PET-OMat-S (machine-learned potential) gives Hf1 Mg1 Ni1 Zn1 (F-43m) a lowest optical-branch frequency at the BZ center (negative for an imaginary mode) of 115.7 1/cm.
DFT (PBEsol) gives Co1 Ni1 Si2 Ti2 (Pmc2_1) a lowest optical-branch frequency at the BZ center (negative for an imaginary mode) of 145.4 1/cm.
DFT (PBEsol) gives Hf2 Pd4 Si4 Zr1 (Immm) a lowest optical-branch frequency at the BZ center (negative for an imaginary mode) of 89.21 1/cm.
DFT (PBEsol) gives Cu1 La1 O3 (P2_1/c) a lowest optical-branch frequency at the BZ center (negative for an imaginary mode) of 61.41 1/cm.
EAM (force field) predicts that Mo2 Ni1 W3 (Amm2) has a lowest optical-branch frequency at the BZ center (negative for an imaginary mode) of 113.3 1/cm.
DFT (PBEsol) predicts that Ag2 Au1 In1 (I-4m2) has a lowest optical-branch frequency at the BZ center (negative for an imaginary mode) of 81.48 1/cm.
SevenNet-0 (machine-learned potential) gives Tl2MnCl2Br4 (I4/mmm) a lowest optical-branch frequency at the BZ center (negative for an imaginary mode) of -31.57 1/cm.
DFT (PBEsol) predicts that Fe3 Ta1 V2 (P4/mmm) has a lowest optical-branch frequency at the BZ center (negative for an imaginary mode) of 92.25 1/cm.
DFT (PBEsol) predicts that Fe2 Mn2 Ni3 Pd1 (P4/mmm) has a lowest optical-branch frequency at the BZ center (negative for an imaginary mode) of 81.37 1/cm.
DFT (PBEsol) predicts that Au2 Ga1 La1 Zn1 (I-4m2) has a lowest optical-branch frequency at the BZ center (negative for an imaginary mode) of 40.05 1/cm.
MACE-MPA-0 (machine-learned potential) gives Ag3 Ga1 Sr1 (I4mm) (remark: doubtful: it relaxed to a cell whose proportions differ from the given one's by over 8%) a lowest optical-branch frequency at the BZ center (negative for an imaginary mode) of 39.62 1/cm.
PET-OMat-S (machine-learned potential) gives Ti3ZnAl (Cmcm) a lowest optical-branch frequency at the BZ center (negative for an imaginary mode) of 119.4 1/cm.